At the rev-vdW-DF2 level, PbSrS4 in P4/nbm shows a net spin moment of 0.00 μ_B/atom.